Calculations on Ru–ring bond cleavage in Ru(cyclo[CH₂CHCHCHCHCH])(C₆H₆)* yielding Ru(C₆H₆)* and cyclo[CH₂CHCHCHCHCH]* on an Al/Ru-terminated RuAl(110) slab with rev-vdW-DF2 yield a Ru-C distance in the transition state (breaking bond) of 2.75 Å, a magnitude of the transition state's imaginary frequency (rigid slab) of 55 cm-1, a net Bader charge on the adsorbate in the transition state of -1.20 e and a zero-point correction to the forward barrier of 0.03 eV.
With rev-vdW-DF2, we obtain for the reaction Ru(dmpd)2* → Ru(dmpd)* + dmpd* on Ru(10-15) precovered with 1.2 dmpd per nm² (1.69 nm² cell, dmpd: 2,4-dimethylpentadienyl) (remark: a lower path may have been missed; the saddle is mainly another motion than the bond's breaking; DFT didn't follow the whole path) a Ru-C distance in the transition state (breaking bond) of 3.21 Å, a magnitude of the transition state's imaginary frequency (rigid slab) of 28 cm-1, a net Bader charge on the adsorbate in the transition state of -0.90 e and a zero-point correction to the forward barrier of 0.08 eV.